DFT results

Compound	Space group	Functional	Formation energy [eV/atom]
orthorhombic Hf3N4	Pnma	DFT-r2SCAN	-1.8